At the r2SCAN level, IrNiGe (No. 62) shows a Ni 3d PDOS per atom integrated over occupied states of 8.9, an E_F-referenced center of mass of the occupied Ni 3d partial DOS of -1.92 eV, an Ir 5d PDOS per atom integrated over occupied states of 8.1, an E_F-referenced center of mass of the occupied Ir 5d partial DOS of -3.41 eV, a Ge 4s PDOS per atom integrated over occupied states of 1.4 and an E_F-referenced center of mass of the occupied Ge 4s partial DOS of -10.37 eV.
At the r2SCAN+rVV10 level, CdSe (I4/m) shows a Cd 4d PDOS per atom integrated over occupied states of 10, an occupied Cd 4d band centre relative to the VBM of -7.93 eV, a Se 4p PDOS per atom integrated over occupied states of 5.2 and an occupied Se 4p band centre relative to the VBM of -1.92 eV.
According to r2SCAN, RbAg2F3 (Pmmn) has a Rb 4p PDOS per atom integrated over occupied states of 6.0, an occupied Rb 4p band centre relative to the VBM of -9.63 eV, an Ag 4d PDOS per atom integrated over occupied states of 9.9, an occupied Ag 4d band centre relative to the VBM of -1.85 eV, a F 2p PDOS per atom integrated over occupied states of 5.7 and an occupied F 2p band centre relative to the VBM of -3.85 eV.
At the r2SCAN level, BaCu(SeO3)2 (C2/c) shows a Ba 5p PDOS per atom integrated over occupied states of 6.0, an occupied Ba 5p band centre relative to the VBM of -10.76 eV, a Cu 3d PDOS per atom integrated over occupied states of 9.2, an occupied Cu 3d band centre relative to the VBM of -2.17 eV, a Se 4p PDOS per atom integrated over occupied states of 2.1 and an occupied Se 4p band centre relative to the VBM of -5.22 eV.
At the r2SCAN level, InNbPd2 (No. 123) shows a Pd 4d PDOS per atom integrated over occupied states of 9.2, an E_F-referenced center of mass of the occupied Pd 4d partial DOS of -3.66 eV, a Nb 4d PDOS per atom integrated over occupied states of 4.1, an E_F-referenced center of mass of the occupied Nb 4d partial DOS of -2.25 eV, an In 5s PDOS per atom integrated over occupied states of 1.0 and an E_F-referenced center of mass of the occupied In 5s partial DOS of -6.69 eV.
According to r2SCAN, IrAg3Cl6F2 (No. 12) has an Ag 4d PDOS per atom integrated over occupied states of 9.7, an E_F-referenced center of mass of the occupied Ag 4d partial DOS of -2.32 eV, an Ir 5d PDOS per atom integrated over occupied states of 7.2, an E_F-referenced center of mass of the occupied Ir 5d partial DOS of -3.11 eV, a Cl 3p PDOS per atom integrated over occupied states of 5.3 and an E_F-referenced center of mass of the occupied Cl 3p partial DOS of -3.09 eV.
According to r2SCAN, Ga3Mg2Y (No. 164) has an Y 4d PDOS per atom integrated over occupied states of 2.4, an E_F-referenced center of mass of the occupied Y 4d partial DOS of -2.54 eV, a Ga 4s PDOS per atom integrated over occupied states of 1.4, an E_F-referenced center of mass of the occupied Ga 4s partial DOS of -6.20 eV, a Ga 4p PDOS per atom integrated over occupied states of 2.5 and an E_F-referenced center of mass of the occupied Ga 4p partial DOS of -2.64 eV.
At the r2SCAN level, Ni5In3 (Cmmm) shows a Ni 3d PDOS per atom integrated over occupied states of 8.9, an E_F-referenced center of mass of the occupied Ni 3d partial DOS of -1.73 eV, an In 5s PDOS per atom integrated over occupied states of 1.2, an E_F-referenced center of mass of the occupied In 5s partial DOS of -6.63 eV, an In 5p PDOS per atom integrated over occupied states of 2.4 and an E_F-referenced center of mass of the occupied In 5p partial DOS of -4.09 eV.